Calculated properties

We ran DFT-r2SCAN on KCoMn2O6 (P6_3/mcm, no. 193) and found that its density is 3.80 g/cm^3, its E_hull (compound itself excluded from the hull) is -62 meV/atom and its cohesion energy is 4.84 eV/atom.
When KCuAlF6 (P4mm, no. 99) is calculated with DFT-r2SCAN, the density is 3.41 g/cm^3, the E_hull (compound itself excluded from the hull) is 45 meV/atom and the cohesion energy is 4.52 eV/atom.
We ran DFT-r2SCAN on BaSr2Ti2O7 (I4/mmm) (no spin) and found that its density is 5.41 g/cm^3 and its cohesion energy is 6.28 eV/atom.
We ran r2SCAN+rVV10 on Cd2Mn3O8 (C2/m) and found that its density is 5.96 g/cm^3, its E_hull (compound itself excluded from the hull) is -33 meV/atom and its cohesion energy is 4.66 eV/atom.
We ran r2SCAN+rVV10 on YTi6Cl16 (Pnnm) and found that its density is 3.14 g/cm^3, its E_hull (compound itself excluded from the hull) is 29 meV/atom, its cohesion energy is 4.40 eV/atom and its N(E_F) is 0.30 per eV per atom.
We ran r2SCAN+rVV10 on GaNbBr8 (Pmmn, no. 59) and found that its density is 4.19 g/cm^3, its E_hull (compound itself excluded from the hull) is 5 meV/atom and its cohesion energy is 3.13 eV/atom.
When Hf2Co7 (Fmmm, no. 69) is calculated with DFT-r2SCAN, the density is 11.05 g/cm^3, the cohesion energy is 5.29 eV/atom and the N(E_F) is 0.92 per eV per atom.
We ran DFT-r2SCAN on PmPd6Zn (Fm-3m, no. 225) and found that its density is 10.83 g/cm^3, its E_hull (compound itself excluded from the hull) is 72 meV/atom and its N(E_F) is 0.62 per eV per atom.
When LiHg2InTe4 (I-42m, no. 121) is calculated with r2SCAN+rVV10, the density is 6.38 g/cm^3, the E_hull (compound itself excluded from the hull) is 4 meV/atom and the cohesion energy is 2.42 eV/atom.
When InAl(BO3)2 (R-3) is calculated with DFT-r2SCAN, the density is 4.72 g/cm^3, the E_hull (compound itself excluded from the hull) is -8 meV/atom and the cohesion energy is 6.17 eV/atom.
When sodium hydroxide (Pnma, no. 62) is calculated with r2SCAN+rVV10, the density is 2.33 g/cm^3 and the cohesion energy is 3.55 eV/atom. Experimentally, NaOH (Cmcm) has a density of 2.03 g/cm³ and a cohesive energy of 999.75 kJ/mol (enthalpy of atomisation at 298.15 K).
When U2Si (P-3m1, no. 164) is calculated with DFT-r2SCAN, the density is 13.60 g/cm^3, the cohesion energy is 5.24 eV/atom and the N(E_F) is 1.813 per eV per atom.
We ran DFT-r2SCAN on NiPd2Bi2 (P-6m2, no. 187) and found that its density is 11.81 g/cm^3, its cohesion energy is 3.58 eV/atom and its N(E_F) is 0.66 per eV per atom.
When Tl4HfS4 (I-4, no. 82) is calculated with DFT-PBE, the density is 5.87 g/cm^3, the E_hull (compound itself excluded from the hull) is 67 meV/atom and the cohesion energy is 3.70 eV/atom.
We ran DFT-r2SCAN on BaMn2Si2 (I4/mmm, no. 139) and found that its density is 4.86 g/cm^3, its cohesion energy is 3.96 eV/atom and its N(E_F) is 0.199 per eV per atom.
We ran r2SCAN+rVV10 on Nb9Se (Cmcm, no. 63) and found that its density is 8.53 g/cm^3, its E_hull (compound itself excluded from the hull) is 43 meV/atom, its cohesion energy is 6.51 eV/atom and its N(E_F) is 0.86 per eV per atom.
When BaZnS2 (P3m1, no. 156) is calculated with r2SCAN+rVV10, the density is 4.20 g/cm^3, the E_hull (compound itself excluded from the hull) is 290 meV/atom and the cohesion energy is 3.95 eV/atom.
We ran r2SCAN+U on FeV2O4 (I4_1/amd, no. 141) and found that its density is 4.85 g/cm^3 and its E_hull (compound itself excluded from the hull) is -38 meV/atom. As measured, FeV2O4 (spinel, Fd-3m) has a density of 4.89 g/cm³ (X-ray density).
When MgMoN2 (P6_3/mmc, no. 194) is calculated with DFT-PBE, the density is 6.28 g/cm^3 and the cohesion energy is 5.47 eV/atom.
When MgS (Pm-3n) is calculated with DFT-r2SCAN, the density is 1.68 g/cm^3, the E_hull (compound itself excluded from the hull) is 125 meV/atom and the cohesion energy is 3.88 eV/atom. Measurements on MgS (Fm-3m) find a cohesive energy of 4 eV per atom (from formation heats). Measurements on MgS (cubic, Fm-3m) find a density of 2.68 g/cm³ (298 K).
When Na2FeGaO4 (R-3m) is calculated with r2SCAN+U, the density is 4.70 g/cm^3 and the E_hull (compound itself excluded from the hull) is 9 meV/atom.
We ran DFT-r2SCAN on LiPF6 (Cmc21) and found that its density is 2.65 g/cm^3, its E_hull (compound itself excluded from the hull) is 38 meV/atom and its cohesion energy is 4.20 eV/atom. Measurements on LiPF6 (R-3) find a density of 2.84 g/cm³.
We ran r2SCAN+rVV10 on Nd2TiNb2O10 (P21/c) and found that its density is 6.75 g/cm^3 and its E_hull (compound itself excluded from the hull) is 72 meV/atom.
We ran DFT-r2SCAN on Ag2Cu7O8 (C2/m, no. 12) and found that its density is 6.74 g/cm^3, its E_hull (compound itself excluded from the hull) is 51 meV/atom, its cohesion energy is 3.89 eV/atom and its N(E_F) is 0.05 per eV per atom.
We ran DFT-r2SCAN on ZnMnN2 (P1, no. 1) and found that its density is 5.51 g/cm^3, its cohesion energy is 3.79 eV/atom and its N(E_F) is 0.141 per eV per atom.
We ran r2SCAN+rVV10 on Rb3As (P63/mmc) and found that its density is 3.30 g/cm^3, its E_hull (compound itself excluded from the hull) is -76 meV/atom and its cohesion energy is 1.81 eV/atom.
When LiCu4FeO8 (R3m) is calculated with DFT-r2SCAN, the density is 5.37 g/cm^3, the E_hull (compound itself excluded from the hull) is 22 meV/atom and the cohesion energy is 4.17 eV/atom.
We ran DFT-r2SCAN on TiNiPd2 (P4/mmm, no. 123) and found that its density is 9.69 g/cm^3, its E_hull (compound itself excluded from the hull) is 51 meV/atom, its cohesion energy is 4.93 eV/atom and its N(E_F) is 0.26 per eV per atom.
When LuTh2H6 (I4/mmm, no. 139) is calculated with r2SCAN+rVV10, the density is 9.56 g/cm^3, the E_hull (compound itself excluded from the hull) is 2 meV/atom, the cohesion energy is 4.14 eV/atom and the N(E_F) is 0.19 per eV per atom.
We ran DFT-r2SCAN on Ca2CrAs2 (Ibam) and found that its density is 3.87 g/cm^3 and its cohesion energy is 3.68 eV/atom.
We ran DFT-r2SCAN on leningradite PbCu3V2O8Cl2 and found that its density is 5.03 g/cm^3, its E_hull (compound itself excluded from the hull) is -3 meV/atom and its cohesion energy is 4.73 eV/atom. When it is measured, the density is 4.81 g/cm³ (leningradite, single crystal, measured specific gravity).
We ran DFT-r2SCAN on GaSi3P (Cc, no. 9) and found that its density is 3.06 g/cm^3, its E_hull (compound itself excluded from the hull) is 102 meV/atom and its cohesion energy is 4.15 eV/atom.